At the r2SCAN level, SiO2 in P3_121, #152 (α-quartz phase, under uniaxial compressive stress along [10-10]) shows a Si-O bond length (most elongated or least shortened bond) under a compressive strain of 10% of 1.618 angstrom, a Si-O bond length (most elongated or least shortened bond) under a compressive strain of 12% of 1.619 angstrom, a Si-O bond length (most elongated or least shortened bond) under a compressive strain of 14% of 1.619 angstrom, a Si-O bond length (most elongated or least shortened bond) under a compressive strain of 16% of 1.619 angstrom, a Si-O bond length (most elongated or least shortened bond) under a compressive strain of 18% of 1.620 angstrom and a Si-O bond length (most elongated or least shortened bond) under a compressive strain of 20% of 1.622 angstrom.